{"formula": "Mg3MoN4", "sg": "Pmn21", "xc": "DD-r2SCANH with spin-orbit coupling", "calculated E_g [eV]": 4.9}
{"formula": "Bi4Te5S", "sg": "R-3m", "xc": "HSE06 hybrid DFT", "calculated E_g [eV]": 0.7}